Simulation summary

Within TM, CuZr4Mg (P4/mmm) (remark: doubtful: it includes the strain energy of another functional's geometry) is found to have a formation energy of -0.05 eV atom⁻¹.

Within MVS, the SnRh5 (010) surface (C2/m) (film 7.8 angstroms in thickness) is found to have a mean density of states in a window of roughly ±0.2 eV centred on E_F of 1.660 states/eV per atom.